| Formula | Space group | Method | Result |
|---|---|---|---|
| RbLiGeF₆ | P312 | GGA-PBEsol | Hill-averaged shear modulus G_H 13.43 GPa; aggregate Young's modulus Y (VRH) 34.73 GPa; C11 49.13 GPa; C12 20.05 GPa; C13 17.17 GPa |
| Ag₂ZnF₄ | I4̄ | SevenNet-0 (machine-learned potential) | Hill-averaged shear modulus G_H 1.76 GPa; aggregate Young's modulus Y (VRH) 5.10 GPa; C11 21.80 GPa; C12 21.05 GPa; C13 14.27 GPa; C33 18.09 GPa |
| CaInLaGa | F4̄3m | PET-OMat-S (machine-learned potential) | Hill-averaged shear modulus G_H 16.83 GPa; aggregate Young's modulus Y (VRH) 44.30 GPa; C11 49.40 GPa; C12 35.51 GPa; C44 29.99 GPa; isotropic Poisson ratio (VRH) 0.316 |
| Ag₃ZrF₇ | Cm | GGA-PBEsol | Hill-averaged shear modulus G_H 10.14 GPa; aggregate Young's modulus Y (VRH) 28.02 GPa; isotropic Poisson ratio (VRH) 0.381; speed of sound (longitudinal, polycrystalline) 3.053 km s⁻¹; transverse sound velocity v_t of the polycrystalline aggregate 1.338 km s⁻¹ |